Task: estimate the r2SCAN+D4 result for a neutral Se-on-Te antisite (site 2 of 8) in a sheet of Bi5SbSeTe8 (30-atom cell) (remark: doubtful: the reference from which the result counts may be unsound).
Answer: electron affinity 4.54 eV

Q: What does DFT (LDA) give for a rhombohedral RbSbF6(11-20) slab (space group R-3, No. 148) (3.9 Å slab)?
A: The electron affinity is 4.34 eV.

Task: estimate the DFT (r2SCAN) result for the (010) surface of brookite TiO2 (space group Pbca) (4.6 Å film).
Answer: electron affinity 4.61 eV
In experiments on TiO2 (phase not stated), the electron affinity is 4 eV.

Q: What does DFT (r2SCAN) give for an orthorhombic NiZnAs2Te2(100) slab (space group Pmn2_1, No. 31) (4.3 Å slab)?
A: The electron affinity is 4.38 eV.

Task: estimate the RPBE result for the (100) surface of Ge2Si (space group Pmn21) (3.9 Å film, hydrogen-capped).
Answer: electron affinity 2.70 eV

Q: What does DFT (r2SCAN) give for an orthorhombic CaZn3O4(010) slab (space group Amm2, No. 38) (11.8 Å slab)?
A: The electron affinity is 3.72 eV.

Q: What does DFT (LDA) give for a monoclinic In2Te2S(010) slab (space group Cm, No. 8) (6.4 Å slab)?
A: The electron affinity is 4.29 eV.

Task: estimate the DFT (r2SCAN) result for a tetragonal TlGaTe2(100) slab (space group I4/mcm, No. 140) (12.5 Å slab).
Answer: electron affinity 4.58 eV

Q: What does PW91 give for the (001) surface of MgO (space group Fm-3m) (12.6 Å film)?
A: The electron affinity is 1.64 eV.
In experiments on MgO (Fm-3m), the electron affinity is 1.2 eV.

Task: estimate the HSE06@PBE result for a sheet of Bi2BrI3Cl2 (remark: doubtful).
Answer: electron affinity 3.78 eV

Task: estimate the DFT (r2SCAN) result for a monoclinic In2SbAs(010) slab (space group Cm, No. 8) (6.7 Å slab).
Answer: electron affinity 4.47 eV

Q: What does DFT (PBEsol) give for neutral Bi_In in a sheet of BiInBr6 (+2.4% in-plane biaxial strain, 32-atom supercell)?
A: The electron affinity is 4.19 eV.

Q: What does DFT (LDA) give for a rhombohedral Sc2O3(0001) slab (space group R-3c, No. 167) (9.4 Å slab)?
A: The electron affinity is 4.33 eV.

Q: What does DFT (PBEsol) give for a slab model of the (001) surface of GeO2 (≈11 Å thick, O → Se substitution at the outermost O sites)?
A: The electron affinity is 4.75 eV.

Q: What does DFT (PBEsol) give for a rhombohedral GeSiCSn(11-20) slab (space group R3m, No. 160) (7.5 Å slab)?
A: The electron affinity is 4.43 eV.

Task: estimate the DFT (PBE) result for a sheet of MnNiCl4.
Answer: electron affinity 5.50 eV